First-principles data

* Sc2AlN3 (space group Immm), (001)-plane biaxial strain: +3%, cell clamped out of plane: DFT-r2SCAN ⟨dNN⟩ 2.167 Å, distance from nitrogen to the closest atom in its first coordination shell 2.131 Å, largest N–ligand distance in the first coordination shell 2.292 Å
* CoNiIn (space group P3m1), constrained to the CoNiGe lattice: DFT-PBEsol ⟨dNN⟩ 2.410 Å, ⟨d⟩ from the In site to its 11 NNs 2.536 Å
* ordered Hf0.5Zr1.5Cu (space group P2/m), shear strain of +3% between the [001] and [010] directions: DFT-PBE ⟨dNN⟩ 2.826 Å, distance from copper to the closest atom in its first coordination shell 2.810 Å, largest Cu–ligand distance in the first coordination shell 3.264 Å
* Ba2TiTaO6 (space group P4/mmm), (100)-plane biaxial strain: +2%, cell clamped out of plane: DFT-PBE ⟨dNN⟩ 2.199 Å, distance from barium to the closest atom in its first coordination shell 2.825 Å, largest Ba–ligand distance in the first coordination shell 3.024 Å
* ordered Ga0.5Al0.5N (space group P3m1), uniaxially strained by +2% along [1-100], zero transverse strain: DFT-PBE ⟨dNN⟩ 1.934 Å, distance from aluminum to the closest atom in its first coordination shell 1.915 Å, largest Al–ligand distance in the first coordination shell 1.945 Å
* ordered Zr0.5Ti0.5Si (space group Pmc21), uniaxially strained by +2% along [100], zero transverse strain: DFT (LDA) ⟨dNN⟩ 2.537 Å, distance from zirconium to the closest atom in its first coordination shell 2.624 Å, largest Zr–ligand distance in the first coordination shell 2.840 Å
* GST-124, 2D form: rev-vdW-DF2 ⟨dNN⟩ 2.981 Å, thickness d from the bottommost to the topmost atom 11.15 Å, lattice parameter a 4.244 Å, average distance from the Te site to its first coordination shell 3.041 Å
* barium vanadium trisulfide (space group P63/mmc), shear strain of +1.5% between the [0001] and [1-100] directions: DFT-PBEsol ⟨dNN⟩ 2.546 Å, distance from sulfur to the closest atom in its first coordination shell 2.357 Å, largest S–ligand distance in the first coordination shell 2.358 Å
* Ta2W3Ge5Si5 (space group Cm), -3.6% uniaxial strain along [010], other dimensions held: DFT-PBEsol ⟨dNN⟩ 2.607 Å, distance from tantalum to the closest atom in its first coordination shell 2.601 Å, largest Ta–ligand distance in the first coordination shell 2.728 Å
* ordered WGe0.5Si1.5 (space group Cm), (001)-plane biaxial strain: -3.6%, cell clamped out of plane: DFT-PBE ⟨dNN⟩ 2.562 Å, distance from germanium to the closest atom in its first coordination shell 2.571 Å, largest Ge–ligand distance in the first coordination shell 2.649 Å
* ordered Sn0.5Ge0.5O2 (space group P-421m), shear strain of +1.5% between the [001] and [110] directions: DFT-PBEsol ⟨dNN⟩ 1.926 Å, distance from oxygen to the closest atom in its first coordination shell 1.893 Å, largest O–ligand distance in the first coordination shell 2.072 Å
* 4H-carborundum (space group P63mc), uniaxially strained by +1% along [0001], zero transverse strain: DFT-PBEsol ⟨dNN⟩ 1.888 Å, distance from silicon to the closest atom in its first coordination shell 1.887 Å, largest Si–ligand distance in the first coordination shell 1.908 Å
* ordered CoGe0.5Si0.5 (space group P21), shear strain of +1.8% between the [010] and [100] directions: DFT-PBE ⟨dNN⟩ 2.337 Å, distance from cobalt to the closest atom in its first coordination shell 2.307 Å, largest Co–ligand distance in the first coordination shell 2.847 Å
* MnCoNi6 (space group P4/mmm), shear strain of +4.5% between the [100] and [001] directions: DFT-PBE ⟨dNN⟩ 2.443 Å, distance from nickel to the closest atom in its first coordination shell 2.430 Å, largest Ni–ligand distance in the first coordination shell 2.608 Å
* Ni3Pd3Sn2 (space group Pmm2), on the lattice of Ni3Cu3Sn2: DFT-PBEsol ⟨dNN⟩ 2.563 Å, ⟨d⟩ from the Pd site to its 12 NNs 2.651 Å
* SrYCo4C4 (space group F222), (001)-plane biaxial strain: -3%, cell clamped out of plane: DFT-PBEsol ⟨dNN⟩ 2.010 Å, distance from carbon to the closest atom in its first coordination shell 1.838 Å, largest C–ligand distance in the first coordination shell 1.941 Å
* AgCl (space group F-43m), +3% uniaxial strain along [110], other dimensions held: DFT-PBE ⟨dNN⟩ 2.643 Å, distance from silver to the closest atom in its first coordination shell 2.643 Å, largest Ag–ligand distance in the first coordination shell 2.652 Å
* TaWN2 (space group P3m1), (11-20)-plane biaxial strain: +3%, cell clamped out of plane: DFT-PBE ⟨dNN⟩ 2.029 Å, distance from tungsten to the closest atom in its first coordination shell 2.015 Å, largest W–ligand distance in the first coordination shell 2.159 Å
* ordered In0.5Ga0.5Se, 2D form, both in-plane lattice constants changed by +0.75%: DFT-PBE ⟨dNN⟩ 2.599 Å, thickness d from the bottommost to the topmost atom 5.097 Å, distance from gallium to the closest atom in its first coordination shell 2.551 Å, largest Ga–ligand distance in the first coordination shell 2.646 Å
* Ge2Si3C3Sn2 (space group P3m1), +1.5% biaxial strain in the (0001) plane, other dimensions held: rev-vdW-DF2 ⟨dNN⟩ 2.094 Å, distance from germanium to the closest atom in its first coordination shell 2.326 Å, largest Ge–ligand distance in the first coordination shell 2.738 Å
* Ga3NO3 (space group R-3m), uniaxially strained by +2% along [11-20], zero transverse strain: DFT-PBE ⟨dNN⟩ 1.956 Å, distance from oxygen to the closest atom in its first coordination shell 1.941 Å, largest O–ligand distance in the first coordination shell 2.128 Å
* spinel Y2CdS4 (space group Fd-3m), (001)-plane biaxial strain: +1%, cell clamped out of plane: DFT-r2SCAN ⟨dNN⟩ 2.637 Å, distance from cadmium to the closest atom in its first coordination shell 2.593 Å, largest Cd–ligand distance in the first coordination shell 2.593 Å
* rutile MgF2 (space group P42/mnm): DFT-PBEsol (remark: doubtful) ⟨dNN⟩ 1.989 Å
* Bi2FeAlO6 (space group R3), uniaxially strained by -1.5% along [0001], zero transverse strain: DFT-PBEsol (remark: not the ground state) ⟨dNN⟩ 1.998 Å, distance from aluminum to the closest atom in its first coordination shell 1.882 Å, largest Al–ligand distance in the first coordination shell 1.960 Å